Simulation summary

Compound, Space group, System, Theory, Remark, Result, measured
AgZn2AlSe4, Pm, -, HSE06, -, mean atomic volume 24.2 Å³/atom, -
BaF6Si, "R-3m, rhombohedral", -, PBEsol, -, computed minimum direct band gap 7.671 eV, -
SeTh (110) surface, "Pm-3m, cubic", slab thickness = 15.3 Å, r2SCAN, -, computed electronic band gap 0.00 eV, "bulk SeTh (Fm-3m): band gap = 0 eV (a metal, no gap)"
Cr2GaC, R-3m, -, SevenNet-0 (machine-learned potential), -, mean atomic volume 11.2 Å³/atom, -
Ge4NiPd3, "Cc, monoclinic", -, PBEsol, -, formation energy per atom -0.45 eV per atom, -
CuHgInTe3, Cm, -, HISS, -, computed width of the largest electronic gap close to EF 0.862 eV; computed HOMO-LUMO gap 0.862 eV, -
GaPPd5, "P4/mmm, tetragonal", "Zn-on-Ga substitution, substituted fraction x = 1/4", PBEsol, -, energy of substitution 0.53 eV, -
Ag2AuIn, "I-4m2, tetragonal", -, HISS, -, N(E) within ~0.2 eV of EF 0.230 states/eV per atom; average band velocity magnitude at EF 15.94 10⁵ m/s, -
Sr2Ni4GaGe, P21/m, -, PBEsol, -, mean atomic volume 18.8 Å³/atom, -
Ag2InBS4, I-4, "(100) surface, 13.9 Å film", r2SCAN+D4, -, computed minimum direct band gap 1.636 eV, -
CuO3Si, "Pmma, orthorhombic", "Ag-on-Cu substitution, substituted fraction x = 1/8", r2SCAN, not the ground state; doubtful: it includes the strain energy of another functional's geometry, energy of substitution 1.96 eV, -
Mg2Cd2Se3Te, R3m, "(11-20) surface, 8.7 Å film", HSE06, -, surface energy σ 0.33 J m⁻², -
Cr2NRh (11-20) surface, "R3m, rhombohedral", slab thickness = 5.4 Å, r2SCAN, doubtful, surface energy σ 2.62 J m⁻², -
GaSc2Zn (110) surface, "Fm-3m, cubic", slab thickness = 11.7 Å, PET-OMAD-S (machine-learned potential), -, surface energy σ 1.36 J m⁻², -
CoIn6Bi2, P-62m, "(10-10) surface, 6.9 Å film", MACE-MPA-0 (machine-learned potential), -, surface energy σ 0.30 J m⁻², -
CrF6MgRb (11-20) surface, "P312, trigonal", slab thickness = 10.5 Å, PBEsol+U, -, electron affinity (EA) 4.41 eV, -
B2C2Y (101) surface, "I4/mcm, tetragonal", slab thickness = 8.5 Å, r2SCAN+D3(BJ), -, N(E) within ~0.2 eV of EF 0.172 states/eV per atom, -
Mg2ZnZr2, "I4/mmm, tetragonal", -, TPSS, -, N(E) within ~0.4 eV of EF 0.752 states/eV per atom, -
NiSi2Sr, -, "(11-20)-oriented film, thickness ≈ 10 Å, indices referred to the ordered cell, Ir substituted for the outermost Ni", r2SCAN, -, N(E) within ~0.2 eV of EF 0.418 states/eV per atom, -
SiTe2, -, "Sn-on-Si substitution in a sheet, substituted fraction x = 1/8", PBEsol, -, ionisation energy 5.00 eV, -
Al8FeRh2, -, "(001)-oriented film, thickness ≈ 11 Å, indices referred to the ordered cell, Si substituted for the outermost Al", PBEsol, -, computed electronic band gap 0.00 eV, -
AgCu6 (110) surface, "Immm, orthorhombic", slab thickness = 4.2 Å, r2SCAN, -, work function Φ 4.69 eV, -
LaMg4Zn8, "C2/m, monoclinic", "Li-on-Mg substitution, substituted fraction x = 1/8", PBEsol, -, energy of substitution -0.13 eV, -
MgZrRh, Pnma, "(001) surface, 16.3 Å film", r2SCAN, -, work function Φ 3.47 eV, -